First-principles data

- C2BiSbO6 in R3m: HSE06+D3 (remark: doubtful: the cell and its end members may not have kept one structure) enthalpy of mixing ΔH_mix from the R-3m end members CBiO3 and CSbO3 0.823 meV/atom